[RPBE on rescaled PBEsol geometries] Mo (Im-3m, no. 229), adsorbed Cl* on the (110) facet, unreconstructed, with the step along [1-11], on the vicinal (5 4 -1) surface with terraces 11.5 Å wide, one Cl per 8.1 Å of step (remark: not checked against measurements): energy gain on moving from the preferred terrace site to the preferred step site (positive if more stable at the step) = 0.46 eV, change in step formation energy per unit length when Cl moves from a terrace site to a step site = -55 meV/Å, log10 enrichment factor of the preferred step site over the preferred terrace site from dilute-limit Boltzmann statistics at 25 °C = 7.7, log10 enrichment factor of the preferred step site over the preferred terrace site from dilute-limit Boltzmann statistics at 200 °C = 4.9, log10 enrichment factor of the preferred step site over the preferred terrace site from dilute-limit Boltzmann statistics at 400 °C = 3.4
[PBEsol] Cu (Fm-3m, no. 225), Si solute atom at the (111) surface, unreconstructed, with the B step (close-packed, with a triangular microfacet), on the vicinal (332) surface with terraces 11.7 Å wide, one Si per 7.6 Å of step (remark: not checked against measurements; sensitive to the k-mesh; the binding is too near zero to tell its sign): energy gain on moving from the preferred terrace site to the preferred step site (positive if more stable at the step) = 0.04 eV, change in step formation energy per unit length when Si moves from a terrace site to a step site = -5 meV/Å, log10 enrichment factor of the preferred step site over the preferred terrace site from dilute-limit Boltzmann statistics at 25 °C = 0.7, log10 enrichment factor of the preferred step site over the preferred terrace site from dilute-limit Boltzmann statistics at 200 °C = 0.4, log10 enrichment factor of the preferred step site over the preferred terrace site from dilute-limit Boltzmann statistics at 400 °C = 0.3
[PBEsol] Ru (P63/mmc), solute Al on the (0001) surface, unreconstructed, with the B step (close-packed, with a triangular microfacet), on the vicinal (01-19) surface with terraces 10.5 Å wide on average, between A and B steps in turn, one Al per 8.1 Å of step (remark: not checked against measurements): energy gain on moving from the preferred terrace site to the preferred step site (positive if more stable at the step) = 0.11 eV, change in step formation energy per unit length when Al moves from a terrace site to a step site = -14 meV/Å, log10 enrichment factor of the preferred step site over the preferred terrace site from dilute-limit Boltzmann statistics at 25 °C = 1.9, log10 enrichment factor of the preferred step site over the preferred terrace site from dilute-limit Boltzmann statistics at 200 °C = 1.2, log10 enrichment factor of the preferred step site over the preferred terrace site from dilute-limit Boltzmann statistics at 400 °C = 0.8
[r2SCAN+rVV10 on rescaled PBEsol geometries] Pt (Fm-3m, no. 225), adsorbed H* on the (111) facet, unreconstructed, with the A step (close-packed, with a square microfacet), on the vicinal (557) surface with terraces 13.6 Å wide, one H per 8.3 Å of step (remark: not checked against measurements; a single point with large forces left, so relaxing it would change the energy): energy gain on moving from the preferred terrace site to the preferred step site (positive if more stable at the step) = 0.16 eV, change in step formation energy per unit length when H moves from a terrace site to a step site = -19 meV/Å, log10 enrichment factor of the preferred step site over the preferred terrace site from dilute-limit Boltzmann statistics at 25 °C = 2.6, log10 enrichment factor of the preferred step site over the preferred terrace site from dilute-limit Boltzmann statistics at 200 °C = 1.7, log10 enrichment factor of the preferred step site over the preferred terrace site from dilute-limit Boltzmann statistics at 400 °C = 1.2
[RPBE on rescaled PBEsol geometries] Ni (Fm-3m, no. 225), Cd solute atom at the (100) surface, unreconstructed, with the step along [011], on the vicinal (9 -1 1) surface with terraces 11.0 Å wide, one Cd per 7.3 Å of step (remark: not checked against measurements): energy gain on moving from the preferred terrace site to the preferred step site (positive if more stable at the step) = 0.15 eV, change in step formation energy per unit length when Cd moves from a terrace site to a step site = -20 meV/Å, log10 enrichment factor of the preferred step site over the preferred terrace site from dilute-limit Boltzmann statistics at 25 °C = 2.6, log10 enrichment factor of the preferred step site over the preferred terrace site from dilute-limit Boltzmann statistics at 200 °C = 1.6, log10 enrichment factor of the preferred step site over the preferred terrace site from dilute-limit Boltzmann statistics at 400 °C = 1.1
[RPBE on rescaled PBEsol geometries] Rh (Fm-3m, no. 225), Ni solute atom at the (111) surface, unreconstructed, with the B step (close-packed, with a triangular microfacet), on the vicinal (332) surface with terraces 12.3 Å wide, one Ni per 8.0 Å of step (remark: not checked against measurements): energy gain on moving from the preferred terrace site to the preferred step site (positive if more stable at the step) = 0.11 eV, change in step formation energy per unit length when Ni moves from a terrace site to a step site = -13 meV/Å, log10 enrichment factor of the preferred step site over the preferred terrace site from dilute-limit Boltzmann statistics at 25 °C = 1.8, log10 enrichment factor of the preferred step site over the preferred terrace site from dilute-limit Boltzmann statistics at 200 °C = 1.2, log10 enrichment factor of the preferred step site over the preferred terrace site from dilute-limit Boltzmann statistics at 400 °C = 0.8